DFT results

beta-Si₃N₄ (#176), Siᵢ (q = 0), Si-rich limit, 28-atom supercell by optB86b-vdW (remark: doubtful: it includes the strain energy of another functional's geometry) → E_form 6.0 eV